First-principles data

| crystal | functional | valence offset (film less substrate) [eV] | conduction offset (film less substrate) [eV] |
|---|---|---|---|
| GeTe(11-20) (R3m) on a SrZrO3(010) (Pnma) substrate | r2SCAN+rVV10 with HSE06 band edges | 3.27 | -1.33 |